According to ωB97X-D3(BJ), the gas-phase reaction of Rh(CH2CHCH2)3 with (CH3)2NNH2 to form Rh(CH3N(CH3)NH)(CH2CHCH2)2 by proton transfer and CH3CHCH2 elimination has a Rh-N distance (new bond in the first product) of 2.05 Å, a Rh-N Mayer bond order (new bond in the first product) of 1.10, a Hirshfeld charge on the Rh in the first product of 0.38 e, a H-C distance (new bond in the second product) of 1.10 Å and a H-C Mayer bond order (new bond in the second product) of 0.96.
At the ωB97X-D3(BJ) level, the gas-phase reaction of Rh(CH2CHCH2)3 with (CH3)3CNH2 to form Rh((CH3)3CNH)(CH2CHCH2)2 by proton transfer and CH3CHCH2 elimination shows a Rh-N distance (new bond in the first product) of 1.97 Å, a Rh-N Mayer bond order (new bond in the first product) of 0.75, a Hirshfeld charge on the Rh in the first product of 0.40 e, a H-C distance (new bond in the second product) of 1.10 Å and a H-C Mayer bond order (new bond in the second product) of 0.96.